silicon, pair made of a gold substitutional and lithium in an interstitial position, charge 0, spin 1, about C3v symmetry, nucleus: Li with 9 Si at 2.47 to 2.76 Å and 1 Au at 2.48 Å, part of the defect, 2.48 Å from the atom with the most spin by DD-PBE0 on HSE06 geometries (remark: the ground state is unsure) => isotropic hyperfine constant a(⁷Li) -0.97 MHz, anisotropic ⁷Li hyperfine constant b (A∥ = a + 2b) 0.14 MHz, ⁷Li quadrupole coupling constant (QCC) 0.14 MHz, atomic spin population (Voronoi partitioning) 0.032 electrons
β-gallium oxide [C2/m], pair made of a substitutional lithium impurity at the gallium site and a substitutional zinc impurity at the gallium site, charge 0, spin 1/2, on the Ga site with 4 O at a mean 1.84 Å and the Ga site with 4 O at a mean 1.84 Å, about C1 symmetry, nucleus: Li with 4 O at 1.85 to 2.11 Å, part of the defect, 1.93 Å from the atom with the most spin by r2SCAN on HSE06 geometries => isotropic hyperfine constant a(⁷Li) -2.88 MHz, anisotropic ⁷Li hyperfine constant b (A∥ = a + 2b) 2.19 MHz, ⁷Li quadrupole coupling constant (QCC) 0.27 MHz, atomic spin population (Voronoi partitioning) -0.003 electrons